gaseous Ti(NMe2)3, name: tris(dimethylamido)titanium; ωB97X-D3(BJ); Ti–N distance (center to ligand): 1.915 Å; θ_N-Ti-N: 120 degrees
reactant complex of the gas-phase ligand exchange Ti(N(CH3)2)3Cp + AlH3 → TiH(N(CH3)2)2Cp + AlH2(N(CH3)2), spin-zero state; ωB97X-D3(BJ); d(Ti–N) for the bond broken by the reaction: 2.09 Å; MBO of the Ti–N bond that breaks in the reaction: 0.60; d(Al–H) for the bond broken by the reaction: 1.61 Å; MBO of the Al–H bond that breaks in the reaction: 0.87; Ti–H separation for the bond created by the reaction: 3.35 Å; Mayer bond order of the Ti–H bond formed in the reaction: 0.10
the gas-phase silylation Ti(N(CH3)2)2Cl2 + SiH4 → Ti(N(CH3)2)(SiH3)Cl2 + HN(CH3)2; ωB97X-D3(BJ); R_Ti–N (reacting bond in reactant 1): 1.84 Å; Ti-N Mayer BO (reacting bond, reactant 1): 1.15; q(Ti) (Hirshfeld, reactant 1): 0.45 e; second reactant's reacting H–Si bond length: 1.48 Å; BO_Mayer(H–Si) of the reacting bond in reactant 2: 0.96
first transition state in the aqueous cleavage of the Ti-N bond of Ti(OH)3-NH2 (a cluster model of the oxidised surface of a nitride of Ti) by HF, 3 further explicit waters, etchant at 1 mol/L, a path on which the metal first binds the new group; at this point: Ti-F forms; B3LYP-D4/C-PCM; length of the Ti–N bond to the leaving group: 2.180 Å; magnitude of the unstable-mode frequency: 114 1/cm; Ti-F distance (forming bond): 2.767 Å; angle between the forming bond and the leaving-group bond: 84 degrees